DFT results

formula  case  theory  remark  result
Ti(CH3CH(CH3)O)4 adsorbed on N/Ti-terminated TiN(100)  -  rev-vdW-DF2  -  d(Ti_ads–N_surf), shortest 1.91 angstrom; shortest Ti(adsorbate)–Ti(surface) bond length 2.92 angstrom; d(O_ads–Ti_surf), shortest 2.10 angstrom; intra-adsorbate C–C bond length 1.53 angstrom; titanium–oxygen bond length in the adsorbate 2.01 angstrom; d_max(C-O) within the adsorbate 1.43 angstrom
amorphous InGaZnO4 of low density (4.75 g/cm³)  O atom (of a hydroxyl; neighbours Zn at 1.90 Å (which has 4 O), In at 2.42 Å (5 O); H at 0.965 Å; 0.97 Å from the defect) at interstitial H (charge -1; as a hydroxyl; nearest metals Zn at 2.5 Å, In at 2.9 Å, Ga at 3.3 Å, Ga at 3.4 Å and Zn at 3.6 Å)  HSE06 ΔSCF on r2SCAN geometries  a learned potential made the glass; it may ionize in a larger cell; metals trap two of the electrons, and in HSE06 such forms are almost never as stable as charge +1; without the cell's charged background, about 0.2 eV higher per unit of positive charge  O 1s chemical shift in binding energy, referenced to the average of all O sites in the defect-free film 0.26 eV
an O vacancy holding two H in amorphous In-Ga-Zn oxide (In:Ga:Zn = 1:2:1)  Fermi level at the conduction band minimum, against ½O2 and ½H2  HISS  a learned potential made the glass; not checked against measurements  SD of E_form over sites (charge state +2) 0.31 eV; SD of E_form over sites (charge state 0) 0.32 eV
gas-phase reaction WCl4(OiPr)2 → WCl4(OiPr) + OiPr  -  CCSD(T)//PBE0-D3(BJ)  not checked against measurements  bond dissociation enthalpy at 298 K 306.0 kJ/mol